Simulation summary

Formula	Symmetry	System	Functional	Result
Zr-In-Cd-Ga compound Zr8In4Cd3Ga	I4/mmm	-	vdW-DF3-opt2	electronic DOS in a window of about ±0.4 eV centered on the Fermi energy 0.763 states/eV per atom
Mg8Pt4Pd2LiZn	P2/m	-	GGA-PBEsol	electronic DOS in a window of about ±0.4 eV centered on the Fermi energy 0.326 states/eV per atom
Ir-Cu-Zn compound Ir3CuZn4	Cmcm	-	BEEF-vdW	electronic DOS in a window of about ±0.4 eV centered on the Fermi energy 0.421 states/eV per atom
W2V2SSe7	P3m1	-	SOGGA	electronic DOS in a window of about ±0.4 eV centered on the Fermi energy 0.340 states/eV per atom; electron spin polarization in an energy window around E_F -14.78 %; largest local spin magnetic moment μ_spin 0.804 Bohr magnetons
hafnium niobium sulfide HfNbS4	P-3m1	+2.4% uniaxial strain along [1-100], other dimensions held	HSE	electronic DOS in a window of about ±0.4 eV centered on the Fermi energy 0.296 states/eV per atom
silver tin bismuth telluride Ag2SnBiTe4	Imma	Imma order with 62% unlike pairs	GGA-PBEsol	electronic DOS in a window of about ±0.4 eV centered on the Fermi energy 0.403 states/eV per atom; E − E(P2/m ordering) 55.21 meV per atom
Hf-Ni-Co compound Hf8NiCo3	P4/mmm	-	r²SCAN	electronic DOS in a window of about ±0.4 eV centered on the Fermi energy 0.827 states/eV per atom; electron spin polarization in an energy window around E_F -7.76 %; largest local spin magnetic moment μ_spin 1.516 Bohr magnetons
Fe2V2O7	C2/c	-	SOGGA	electronic DOS in a window of about ±0.4 eV centered on the Fermi energy 0.498 states/eV per atom; electron spin polarization in an energy window around E_F -97.60 %; largest local spin magnetic moment μ_spin 3.538 Bohr magnetons